First-principles data

HSE06 hybrid DFT gives a neutral La-on-Cu antisite (6-fold site) in LaCu7O12 (Im-3) (40-atom cell) a density of states within about 0.4 eV of the Fermi energy of 0.154 states/eV per atom.
r2SCAN meta-GGA predicts that the (010) surface of TaWMo2 (Immm) (9.0 Å film) has an average nearest-neighbor distance ⟨d<sub>NN</sub>⟩ of 2.697 Å, a separation of the film's two opposite outermost atomic planes of 6.785 Å and a minimum nearest-neighbour distance of 2.663 Å.
r2SCAN meta-GGA gives SnZr<sub>3</sub> (No. 221) an E<sub>f</sub> of -0.41 eV per atom.
AM05 gives the (100) surface plane of PdRb<sub>2</sub>H<sub>4</sub> (No. 139) (film thickness 12.0 Å) an E<sub>vac</sub> − E<sub>CBM</sub> of 1.60 eV.
r2SCAN+rVV10 predicts that Ga<sub>Zn</sub> in ZnMnSr<sub>2</sub>O<sub>2</sub>S<sub>2</sub> (No. 8) (sublattice concentration 1/4) has a theoretical gap between the highest occupied and lowest unoccupied levels of 0.000 eV.
HSE06 hybrid DFT gives InAl4As4Sb (R3m) a theoretical band gap E<sub>g</sub> of 1.30 eV.
DFT (PBEsol) gives the (100) surface plane of Sn<sub>2</sub>BeMgAs<sub>4</sub> (No. 82) (film thickness 14.4 Å) a surface energy of 0.77 J/m^2.
r2SCAN+rVV10 predicts that the (11-20) surface plane of Al<sub>3</sub>GaP<sub>2</sub>As<sub>2</sub> (No. 156) (film thickness 5.9 Å) has an ionisation energy of 5.81 eV.
rigid-ion Morse (force field) predicts that Ca<sub>4</sub>SrO<sub>5</sub> (No. 12) has a mean atomic volume of 14.2 A^3/atom.
HSE06 hybrid DFT predicts that V<sub>S</sub><sup>0</sup> (site 2 of 2) in Ga<sub>2</sub>ZnS<sub>2</sub>Te<sub>2</sub> (No. 1) (supercell size: 35 atoms) has a theoretical largest gap near E<sub>F</sub> of 2.069 eV and a theoretical gap between the highest occupied and lowest unoccupied levels of 2.069 eV.
DFT (PBEsol) predicts that the (010) surface plane of CrLiGe<sub>2</sub>O<sub>6</sub> (No. 15) (film thickness 8.5 Å) has a largest atomic spin magnetic moment of 2.436 μB.
HSE06 hybrid DFT predicts that the (11-20) surface plane of InCuSc (No. 194) (film thickness 4.5 Å) has a density of states within about 0.2 eV of the Fermi energy of 0.621 states/eV per atom.
TASK gives the (101) surface of Sr2Cu6As5 (I4/mmm) (12.4 Å film) (remark: doubtful: the cells may differ in a second way, such as a distortion that only some of them made, so their differences needn't come from the stated change) a density of states within about 0.2 eV of the Fermi energy of 0.307 states/eV per atom.
optPBE-vdW predicts that the (110) surface plane of Cu<sub>2</sub>PtCo<sub>2</sub> (No. 71) (film thickness 8.4 Å) has a theoretical band gap E<sub>g</sub> of 0.00 eV.
DFT (PBEsol) gives S<sub>i</sub><sup>0</sup> in Pb<sub>3</sub>La<sub>5</sub>S (No. 193) (supercell size: 36 atoms) a density of states within about 0.4 eV of the Fermi energy of 0.707 states/eV per atom.
HSE06 hybrid DFT predicts that V<sub>C</sub><sup>0</sup> (site 1 of 2) in GaZr<sub>4</sub>C<sub>3</sub> (No. 194) (48-atom supercell, referenced to the pure elements) (remark: doubtful: it includes the strain energy of another functional's geometry) has a formation energy of 1.87 eV.
DFT (PBEsol) predicts that a slab model of the (100) surface of WTi<sub>2</sub>B<sub>2</sub> (thickness ≈ 9 Å, indices referred to the ordered cell, Hf substituted for the outermost Ti) has an average nearest-neighbor distance ⟨d<sub>NN</sub>⟩ of 2.097 Å, a thickness between the outermost atoms of 8.230 Å and a nearest-neighbor distance between a substituted site and the rest of the film of 2.358 Å.
r2SCAN meta-GGA gives the (110) surface plane of CdCu<sub>2</sub>SiS<sub>2</sub>Se<sub>2</sub> (No. 42) (film thickness 13.9 Å) an ionisation energy of 5.59 eV.
DFT (PBEsol) predicts that MoVSi<sub>4</sub> (No. 67) has a theoretical band gap E<sub>g</sub> of 0.00 eV.
MACE-MPA-0 (machine-learned potential) gives In<sub>2</sub>TaTi<sub>3</sub> (No. 164) a wavenumber of the lowest-lying optical phonon at the Brillouin zone centre (negative if imaginary) of 74.96 1/cm.
DFT-LDA predicts that the (0001) surface plane of ZrSc<sub>3</sub> (No. 194) (film thickness 10.1 Å) (remark: doubtful: it includes the strain energy of another functional's geometry) has a surface energy of 1.46 J/m^2.
DFT-LDA predicts that the (101) surface of Ta4NiP (P4/mcc) (3.8 Å film) (remark: doubtful: it includes the strain energy of another functional's geometry) has a surface energy of 2.94 J/m^2.
HSE06 hybrid DFT predicts that S<sub>F</sub> (site 2 of 5) in K<sub>2</sub>HTiF<sub>7</sub> (No. 11) (sublattice concentration 1/28) has a theoretical largest gap near E<sub>F</sub> of 2.485 eV, a theoretical gap between the highest occupied and lowest unoccupied levels of 2.485 eV and a M<sub>tot</sub> per cell of 1 μB.
SCAN+rVV10 predicts that the (101) surface plane of Cu<sub>3</sub>Ag<sub>4</sub> (No. 139) (film thickness 8.4 Å) (remark: doubtful: it includes the strain energy of another functional's geometry) has a surface energy of 1.53 J/m^2.